Computed values

DFT (LDA) predicts that the (11-20) surface of LaYBiTe (R3m) (9.0 Å film) (remark: doubtful: it includes the strain energy of another functional's geometry) has a surface energy σ of 1.0 J/m^2.